DFT results

According to r2SCAN+SOC, orthorhombic Sr<sub>2</sub>AuGe<sub>3</sub> (Fmmm, No. 69) has a mean density of states in a window of roughly ±0.4 eV centred on E<sub>F</sub> of 0.217 states/eV per atom. At the MACE-MPA-0 (machine-learned potential) level, tetragonal La<sub>2</sub>Y<sub>4</sub>Sn<sub>3</sub>O<sub>2</sub> (I4/mmm, No. 139) shows an isotropic shear modulus μ (Hill approximation) of 34.83 GPa, a Young's modulus (Voigt–Reuss–Hill average) of 87.34 GPa, an elastic stiffness constant C<sub>11</sub> of 104.4 GPa, an elastic stiffness constant C<sub>12</sub> of 51.30 GPa, an elastic stiffness constant C<sub>13</sub> of 28.63 GPa and an elastic stiffness constant C<sub>33</sub> of 107.7 GPa. According to HSEsol, the (10-10) surface of CrFe3Sb4 (P-3m1) (6.8 Å film) (remark: doubtful: it includes the strain energy of another functional's geometry) has a surface formation energy of 0.74 J m-2. According to PBEsol, the (100) facet of tetragonal CdZn<sub>4</sub>O<sub>5</sub> (I-4, No. 82) (14.7 Å thick film) has an EA of 5.31 eV. At the HSEsol+SOC level, the (110) facet of cubic RuPdAs (F-43m, No. 216) (12.1 Å thick film) (remark: doubtful: it includes the strain energy of another functional's geometry) shows a surface formation energy of 1.69 J m-2. At the HSE06 level, the (100) facet of monoclinic La<sub>2</sub>PtGa (P2<sub>1</sub>/m, No. 11) (17.1 Å thick film) shows a mean density of states in a window of roughly ±0.2 eV centred on E<sub>F</sub> of 0.699 states/eV per atom. At the PBEsol level, the (100) facet of monoclinic CaBiS<sub>2</sub>Br (C2/m, No. 12) (13.2 Å thick film) shows a surface formation energy of 0.39 J m-2. According to r2SCAN, a neutral O-site vacancy (site 3 of 4) in monoclinic MgCu<sub>2</sub>P<sub>2</sub>O<sub>8</sub> (C2, No. 5) (52-atom host supercell) has a total magnetization of the cell of 6 Bohr magnetons and a maximum local spin moment of 0.696 Bohr magnetons. At the HISS level, the (11-20) surface of NiAgCu2 (R3m) (6.6 Å film) shows a mean density of states in a window of roughly ±0.2 eV centred on E<sub>F</sub> of 0.206 states/eV per atom, a spin polarization near the Fermi level of -3.42 % and a maximum local spin moment of 1.004 Bohr magnetons. At the SevenNet-0 (machine-learned potential) level, orthorhombic Co<sub>3</sub>NiAu<sub>2</sub>Cu<sub>2</sub>N<sub>2</sub> (Fmmm, No. 69) shows an isotropic shear modulus μ (Hill approximation) of 38.51 GPa, a Young's modulus (Voigt–Reuss–Hill average) of 105.4 GPa, a largest normal-mode wavenumber at the simulation cell's Brillouin-zone center of 466.7 cm⁻¹, a formation energy referenced to the P4/mmm phases of Ni<sub>2</sub>AuCuN and Co<sub>2</sub>AuCuN of -4.266 meV per atom, a Poisson's ratio (Hill) of 0.369 and a polycrystalline P-wave velocity of 4.069 km/s. According to PBEsol, the (100) facet of tetragonal Ti<sub>2</sub>RuB<sub>2</sub> (P4/mbm, No. 127) (5.8 Å thick film) has a surface formation energy of 3.81 J m-2. At the TM level, a Ga substitutional on Al in cubic AlF<sub>3</sub> (on 1 of 16 sublattice sites) (remark: doubtful: it includes the strain energy of another functional's geometry) shows a substitution energy E<sub>sub</sub> of 4.09 eV. At the HSE06 level, the (11-20) facet of trigonal BaLaNi<sub>2</sub>As<sub>2</sub> (P-3m1, No. 164) (6.2 Å thick film) shows a workfunction of 3.38 eV. At the r2SCAN+rVV10 level, InCrBF6 (P1) shows a maximum local spin moment of 3.170 Bohr magnetons. According to PBEsol, a neutral Au-on-Ir antisite in Ti2Ir2Au (P4/mbm) (30-atom cell, from the pure elements) has an energy of formation of 0.66 eV. At the r2SCAN level, the (0001) surface of hcp Hf (P63/mmc) (12.5 Å film) shows a computed band gap E<sub>g</sub> of 0.00 eV. Measurements on bulk Hf (hcp, P63/mmc) find a band gap of 0 eV (a metal, no gap). At the HSE06 level, Sr3ScTa2O9 (P-3m1) shows a mean density of states in a window of roughly ±0.4 eV centred on E<sub>F</sub> of 0.175 states/eV per atom. According to r2SCAN, the (010) facet of monoclinic WAlO<sub>4</sub> (P2<sub>1</sub>/c, No. 14) (9.0 Å thick film) has a surface formation energy of 1.16 J m-2. According to SevenNet-l3i5 (machine-learned potential), Ni3Pd5Se8 (C2/m) has a heat of formation of -0.24 eV per atom. At the HSE06 level, a Sb substitutional on Nb in trigonal NbMo<sub>2</sub>CrN<sub>4</sub> (P3m1, No. 156) (on 1 of 4 sublattice sites) shows a mean density of states in a window of roughly ±0.4 eV centred on E<sub>F</sub> of 0.341 states/eV per atom. According to SG4, a C substitutional on O in tetragonal La<sub>2</sub>ZnO<sub>2</sub> (I4/mmm, No. 139) (on 1 of 10 sublattice sites) has a mean density of states in a window of roughly ±0.4 eV centred on E<sub>F</sub> of 0.415 states/eV per atom. According to OFR2, CaAu2 (Imma) has a mean density of states in a window of roughly ±0.4 eV centred on E<sub>F</sub> of 0.326 states/eV per atom. At the HSE06 level, a Hg substitutional on Zn in tetragonal ZnGaAlS<sub>4</sub> (I-4, No. 82) (on 1 of 5 sublattice sites) shows an a-axis lattice constant of 5.381 angstrom, a length of lattice vector c of 10.41 angstrom, an average distance from the impurity site to the 4 nearest atoms of 2.538 angstrom and a per-atom volume change ΔV/V<sub>0</sub> of 1.656 %. According to r2SCAN, Sn5BiSe6 (C2/m) has a shortest interatomic distance d<sub>min</sub> of 2.963 angstrom.